Calculated properties

formula	case	functional	remark	core-level N 1s binding-energy shift (relative to N bonded to 2 C and Hf in gaseous Hf(NEt2)4) [eV]
α-cristobalite SiO2(101) surface with 4.9 single silanol groups per nm²	N atom (in C8H19HfN2; bonded to 2 C and Hf) of the adsorbed product of the step O-Hf(NEt2)3* → O-Hf(NEt2)(NEtCHMe)* + HNEt2 (earlier: Hf(NEt2)4 binds at O-H and loses NEt2 as HNEt2), adsorbed at a surface density of 0.61 × 10¹⁴ per cm²	PBEsol ΔSCF on r2SCAN+rVV10 geometries	not checked against measurements; the product may have lower forms	-0.08